Crystal, Space group, System, Method, Theoretical HOMO-LUMO gap [eV]
Hf3Se8Te2Ti2, -, "antimony substituting for selenium (SbSe) (site 1 of 8) in a sheet, 1 in 16", optPBE-vdW, 0.000
AlGa6Sb7, "Cm, no. 8", -, DFT (LDA), 0.021
SnSi2, P2/m, "neutral H interstitial, 24-atom cell", r2SCAN+rVV10, 0.000
Ag2SnSe3, Fdd2, "neutral Ag vacancy (site 3 of 3), 24-atom cell", DFT-PBEsol, 0.000